Calculated properties

According to DFT-r2SCAN, hcp Cd (P6_3/mmc, hexagonal) (under 1.5 GPa) has a D(E) averaged from about 0.2 eV below to about 0.2 eV above EF of 0.200 states/eV per atom, a mean magnitude of the group velocity on the Fermi surface of 15.15 10⁵ m/s, a Drude plasma energy ħω_p averaged over directions of 8.080 eV, a basal-plane Drude plasma energy ħω_p of 7.914 eV, an ωp ∥ c of 8.403 eV and a bulk resistivity × MFP, directional mean of 12.19 10⁻¹⁶ Ω m².